Al2La2SiGeO10 (C2, #5); DFT-r2SCAN (remark: doubtful: the cell and its end members may not have kept one structure); E_mix (ref. LaAlGeO5 and LaAlSiO5, both C2/c) 3.044 meV atom⁻¹